Calculated properties

- bcc W/fcc Ir heterointerface with W(110) ∥ Ir(111) as the contact planes, listed from the bottom up, matched at 14:15 surface cells, strained by up to 1.4%, each crystal's close-packed rows turned from the last one's by 11°: GGA-PBEsol (remark: the same calculation in r2SCAN missed its lab check; an idealized interface) work of adhesion (between the lower W and the upper Ir) 5.75 J/m²
- amorphous In-Zn oxide (In:Zn = 5:1), O atom (bonded to 3 In; 3.49 Å from the defect) at interstitial H (charge +1; as a hydroxyl; nearest metals In at 2.5 Å, In at 2.7 Å, In at 2.8 Å, In at 2.8 Å and In at 2.9 Å): r²SCAN (remark: such values missed their lab check; a learned potential made the glass) quadrupole coupling C_Q of ¹⁷O 4.78 MHz, field-gradient asymmetry η 0.76
- free-standing (001) slab of polar orthorhombic (Pca21) ZrO$_2$ with 6 cation layers, polar axis c, with 1 × (O replaced by NH) on each face per 27 Å² cell, faces named by its polarization as cut: HSE06 on r²SCAN+rVV10 geometries (remark: not checked against measurements; the film left that phase as it relaxed, and what it became depends on the search) excess energy per surface area (mean of both faces, relative to the crystal and free NH3 and H2O at 0 K) 1.941 J/m², energy relative to the bulk monoclinic (P21/c) phase and free NH3 and H2O at 0 K 601.6 meV per cation
- non-crystalline InGaZnO$_4$ formed by cooling at 3 kelvin per picosecond, In atom (bonded to 6 O; 2.85 Å from the defect) at interstitial H (charge +1; as a hydroxyl; nearest metals Ga at 2.3 Å, In at 2.5 Å, In at 2.8 Å, In at 3.1 Å and Zn at 3.2 Å): r²SCAN (remark: such values missed their lab check, which had only other elements; a learned potential made the glass) quadrupole coupling C_Q of ¹¹⁵In 184 MHz, field-gradient asymmetry η 0.73
- bare monoclinic HfO2(-111), Zn atom (bonded to 2 C, and to 2 O of the surface) of intact adsorbed ZnEt2, coverage 0.76 per nm²: HSE06 ΔSCF on r²SCAN+rVV10 geometries (remark: not checked against measurements) core-level Zn 2p3/2 binding-energy shift (relative to Zn bonded to 2 C in gaseous ZnEt2) -2.02 eV
- 3C-SiC (space group F-43m), interstitial H: DD-RSH-CAM (remark: this method missed its lab check) transition level above valence band (+1/-1) 1.88 eV, transition level below conduction band (+1/-1) 0.56 eV
- a-Al$_2$O$_3$ with OH coverage of 7.2 nm⁻², surface O atom (bonded to H and 2 Al; donating an H bond to I; 2.4 Å below the adsorbate-free surface's top heavy atom) beside reacted HI (split into I (with no bond to the surface) and H (on O)), coverage 0.90 per nm²: PBEsol ΔSCF on r²SCAN+rVV10 geometries (remark: its lab check passed, but had no case like this; one small patch, and a learned potential made the glass; the surface is metastable, as it has a lower form; other products may be lower) core-level O 1s binding energy (from the vacuum level of the adsorbate-free surface, calibrated to one measured line) 537.89 eV, core-level O 1s binding-energy shift (relative to the substrate's own line) 1.85 eV
- the reaction Si2Cl6* → SiCl2SiCl3* + Cl* on Si-terminated NbSi2(10-12): rev-vdW-DF2 Si-Cl distance in the transition state (breaking bond) 2.21 Å, magnitude of the transition state's imaginary frequency (rigid slab) 37 cm-1, net Bader charge on the adsorbate in the transition state -0.37 e, zero-point correction to the forward barrier -0.02 eV
- Sn(NMe2)4 adsorbed on bare Co(0001), coverage 0.68 per nm², intact: r²SCAN+rVV10 (remark: this method missed its lab check; at best metastable, as a reacted form is lower in r2SCAN+rVV10) adsorption energy (negative if bound) -2.48 eV
- pristine Ru(0001), reaction [C4H9S]* + HfCp2Cl2 → Cl* + [C4H9S]Hf(C5H5)2Cl (HfCp2Cl2 = dichlorobis(cyclopentadienyl)hafnium) at a full inhibitor layer of butanethiol (bound by BuSH → C4H9S* + ½ H2; 5.7 per nm²), less one molecule per cell,, 1.57 nm² cell: optB88-vdW//r²SCAN+rVV10 (remark: not checked against measurements; a higher saddle may lie on the way; from a constrained structure, not a true saddle) transition-state energy (relative to the separated reactants) 2.43 eV, activation barrier (from the adsorbed state) 3.25 eV
- an isolated pair of neutral Kr and Rb atoms, lowest electronic state found, positive if the Rb end is positive: scalar-relativistic r²SCAN dipole moment (0.3 Å apart) -0.42 D, dipole moment (0.35 Å apart) -0.63 D, dipole moment (0.4 Å apart) 0.23 D, dipole moment (0.45 Å apart) 0.18 D, dipole moment (0.5 Å apart) -1.96 D, dipole moment (0.6 Å apart) 0.43 D
- aqueous HF etch reaction that breaks the In-O bond of [In(OH)$_3$-OSi(OH)$_3$]⁻ (In-silicate model cluster), 3 further explicit waters, etchant at 1 mol/L, a path on which the metal first binds the new group: ωB97M-V/C-PCM//B3LYP-D4 (remark: this method missed its lab check; the metal has fewer neighbors than in many solids, so may react far more easily than its film; the metal may hold too few waters; ωB97M-V's barriers on metals are below measured ones; forms with a further bridge, which can be much lower, were left out) Gibbs energy barrier at 25 °C (largest rise from the reactants or any minimum reached first) 35.1 kJ/mol, log10 of the Eyring rate per bond in s⁻¹ (25 °C, 1 mol/L of etchant) 6.7